DFT results

Within rev-vdW-DF2, the reaction Si3H8* → SiH3SiH2SiH2* + H* on Si-terminated Mo3Si(110) precovered with 3.0 CO per nm² (1.35 nm² cell) (remark: not checked against measurements; it may split as it lands) is found to have a reaction energy with each species adsorbed separately of 0.01 eV.
the gas-phase dissociative ionization e⁻ + AlH2(NMe2) → AlH2 + NMe2⁺ (rearranged) + 2 e⁻ was studied in r2SCAN-D4//ωB97X-D3(BJ) (remark: not checked against measurements), where its minimum energy thermochemically required for the reaction at 0 K equals 9.76 eV.
Within r2SCAN meta-GGA, a Ge monovacancy near the interface between Al2O3 and Ge(001) (0.6 Å into the Ge from interface 1, the upper (001) face of Ge against Al2O3, at a site bonded to 2 Ge + 2 O) (remark: one site in one model; includes a wider rearrangement of the stack; the carrier is trapped on other atoms nearby; its rebonding leaves an atom further out short of a bond; not converged with the cell's size; the same calculation in HSE06 missed its lab check) is found to have an effective correlation energy U for defect charge q = -1 of 0.32 eV.
Within rev-vdW-DF2 on r2SCAN+rVV10 geometries, Nb adatom on a free-standing 1H-MoTe2 monolayer with a V_Te2 column vacancy (top and bottom Te of the same column missing) (remark: the same calculation in r2SCAN+rVV10 missed its lab check) is found to have a binding energy at the most stable site, relative to the free atom (positive = bound) of 6.28 eV, a saddle-point energy for permeation relative to the free atom of -5.39 eV, a lowest-energy-site energy with respect to an adatom on the pristine monolayer of -3.88 eV and a transition-state energy for passing through the sheet, relative to an adatom on the pristine sheet of -3.00 eV.
the Σ5 symmetric tilt grain boundary in fcc Ir with boundary plane (310) and tilt axis [001] (normal tension at 0 K, lateral dimensions held fixed, 44-site periodic bicrystal, 3.9 Å narrowest, boundaries 14 Å apart, 450 eV basis cutoff, strain taken against the clean bicrystal's length) was studied in r2SCAN meta-GGA, where its length of the Ir–Ir bond that lengthens most under the load, at 0% strain equals 2.51 Å and its centre-to-nearest-nucleus radius of the biggest void at 0% elongation equals 2.1 Å.
Within r2SCAN+rVV10, a loss peak (mostly the bend of CH bonded to two C and Ru) in the infrared difference spectrum (after less before, reacting groups only, field normal to the surface, 20 cm-1 line width) of the step O-Ru(C5H5)(CO)2* + H2O → O-Ru(OH)(CO)2* + CpH (earlier: RuCpEt(CO)2 binds at O-H and loses Et as C2H6) on hydroxylated (101) face of α-cristobalite SiO2 with 4.9 OH nm⁻² present as single silanols (in-plane cell area of 1.6 nm²) (remark: such values missed their lab check in r2SCAN+rVV10; the product may have lower forms) is found to have a harmonic wavenumber of 1449 1/cm.
Within GGA-PBEsol, the band of the antisymmetric Hf-O stretch of O bonded to three Hf and Mo (mixed with the Mo-O stretch of O bonded to three Hf and Mo; the highest in wavenumber of 3 such; one mode per cell) at the reacting site after the step O-MoF5* + H2O → O-MoF4(OH)* + HF (earlier: MoF6 binds at O-H and loses F as HF) on hydroxylated (-111) surface of monoclinic HfO2 with 2.3 terminal OH/nm² and 2.3 bridging OH/nm² (in-plane cell area of 1.3 nm²) (remark: other bonds also changed, which the equation doesn't show; the product may have lower forms) is found to have a d_avg of the bonds involved in the stretching mode of 2.274 Å.
A Ga atom (bonded to 4 O; 2.89 Å from the defect) at interstitial H (charge +1; as a hydroxyl; nearest metals Zn at 2.4 Å, Zn at 2.4 Å, Zn at 2.7 Å, In at 2.8 Å and Ga at 2.9 Å) in InGaZnO4 (amorphous, low density, 5.24 g/cm³) was studied in LAK on r2SCAN geometries (remark: such values missed their lab check; a learned potential made the glass; includes a lasting rearrangement of the glass), where its ⁷¹Ga C_Q equals 17.5 MHz.
N on O's site next to interstitial F in monoclinic ZrO2 (P21/c) (charge -1, spin 1/2, on the O site with 3 Zr at a mean 2.09 Å, about C1 symmetry, nucleus: O with 3 Zr at 2.05 to 2.11 Å, 2.45 Å from the atom with the most spin) was studied in r2SCAN on HSE06 geometries (remark: this charge is never the stable one), where its local spin population from Voronoi analysis equals 0.074 electrons.
A Ga atom (neighbours O at 1.79, 1.84, 1.88 and 1.89 Å; nearest metal Ga at 2.96 Å; 1.93 Å from the defect) at an O vacancy (charge +2; the missing O was bonded to 1 In and 2 Ga; nearest metals Ga at 1.9 Å, Ga at 2.3 Å, In at 2.5 Å, In at 3.0 Å and Ga at 3.2 Å) in amorphous InGaZnO_x (In/Ga/Zn molar ratio 2/3/1) was studied in r2SCAN ΔSCF (remark: not checked against measurements; a learned potential made the glass; without the cell's charged background, about 0.2 eV higher per unit of positive charge), where its EB(Ga 2p) − ⟨EB(Ga 2p, defect-free film)⟩ equals 0.36 eV.
Within r2SCAN on r2SCAN+rVV10 geometries, a Co atom (bonded to 4 C, and to 3 Cu of the surface; one of 2 alike) of intact adsorbed dicobalt hexacarbonyl tert-butylacetylene on clean (111) surface of copper (areal coverage of 0.67 per square nanometer) (remark: partly dissociated, with a bond stretched by over 18%) is found to have a net Bader charge of the cobalt atom in the ground state of 0.47 e, a Bader charge of Co with the core hole (hole charge included) of 0.35 e, an adsorbate Bader electron gain in the core-hole state (overstates charge transfer) of 0.89 and a full span of initial-state Co 2p3/2 XPS shifts within the set of like atoms (highest − lowest) of 0.08 eV.
Within optB88-vdW//rev-vdW-DF2, the reaction Hf(N(CH3)2)(NH2)(Cp)* → Hf(NH2)(Cp)* + N(CH3)2* on Hf/N-terminated HfN(100) (remark: this method puts whole depositions too far uphill) is found to have a reaction energy with each species adsorbed separately of 0.43 eV.